r²SCAN run on rhodochrosite (MnCO3) (R-3c), -0.5% biaxial strain in the (10-10) plane (remark: doubtful) finished: directional harmonic mean hole mass ⟨1/mh*⟩⁻¹ = 3.710 m_0
PBEsol run on tetragonal AlGa2ScN4 (P-42m, no. 111) finished: directional harmonic mean hole mass ⟨1/mh*⟩⁻¹ = 1.605 m_0
PBE+D3(BJ) run on tetragonal ZrBaO2I2 (P4mm, no. 99) finished: directional harmonic mean hole mass ⟨1/mh*⟩⁻¹ = 0.714 m_0
PBE run on monoclinic Al3Ga2InN6 (Cm, no. 8), pressurized to 8 GPa (remark: doubtful) finished: directional harmonic mean hole mass ⟨1/mh*⟩⁻¹ = 0.749 m_0